Calculated properties

| Compound | Case | Method | Remark | Result |
|---|---|---|---|---|
| Si–Zr–O–N glass (32.4 at.% Si, 2.8 at.% Zr, 53.8 at.% O and 11 at.% N) | - | r2SCAN+rVV10 | a learned potential made the glass; this method failed its lab check; its conductivities tend to be low | κAF(300 K) 0.933 W m-1 K-1; thermal diffusivity κ/(ρc) at room temperature 0.501 mm²/s |
| Si–Al–O–N glass (34.2 at.% Si, 7.5 at.% Al, 15.7 at.% O and 42.6 at.% N) | - | r2SCAN+rVV10 | a learned potential made the glass | specific heat capacity in the harmonic approximation at 100 K 0.178 J g⁻¹ K⁻¹; specific heat capacity in the harmonic approximation at 150 K 0.332 J g⁻¹ K⁻¹; specific heat capacity in the harmonic approximation at 200 K 0.474 J g⁻¹ K⁻¹; specific heat capacity in the harmonic approximation at 250 K 0.598 J g⁻¹ K⁻¹; specific heat capacity in the harmonic approximation at room temperature 0.703 J g⁻¹ K⁻¹; specific heat capacity in the harmonic approximation at 400 K 0.861 J g⁻¹ K⁻¹ |
| Sn–W–In–O glass (24.2 at.% Sn, 4.8 at.% W, 3.2 at.% In and 67.7 at.% O) | - | r2SCAN+rVV10 | a learned potential made the glass | high-frequency relative permittivity (ε∞) 4.32; static permittivity εs 16.0 |
| Hf–Lu–Al–O–N glass (20.8 at.% Hf, 15.8 at.% Lu, 5 at.% Al, 29.2 at.% O and 29.2 at.% N) | - | r2SCAN+rVV10 | a learned potential made the glass; this method failed its lab check; its conductivities tend to be low | 600 K thermal conductivity by the Allen-Feldman (AF) method 0.830 W m-1 K-1 |
| Si–P–Y–O glass (21.9 at.% Si, 8.4 at.% P, 1.9 at.% Y and 67.7 at.% O) | - | DFT-r2SCAN | a learned potential made the glass | ε(0) 4.541 |
| amorphous Si2N2O | Bi on Si's site | DFT-HSE06 | this method missed its lab check in oxides; a learned potential made the glass | standard deviation over sites of the vertical charge transition level above the VBM, charge +1 to 0 0.98 eV; standard deviation over sites of the vertical charge transition level above the VBM, charge 0 to -1 0.96 eV; standard deviation over sites of the vertical charge transition level above the VBM, charge -2 to -1 0.91 eV |
| In–Zn–Al–O glass (33.2 at.% In, 4.9 at.% Zn, 2.9 at.% Al and 59 at.% O) | - | r2SCAN+rVV10 | a learned potential made the glass | k_min(300 K) in the Cahill-Pohl model 0.89 W m-1 K-1; Cahill–Pohl κ_min in the high-temperature limit 1.0 W m-1 K-1; vL 5.00 km/s; shear wave velocity 2.46 km/s |
| GeAsSe glass (atomic ratio Ge:As:Se = 15:29:56) | - | DFT-r2SCAN | a learned potential made the glass | ε(0) 9.759 |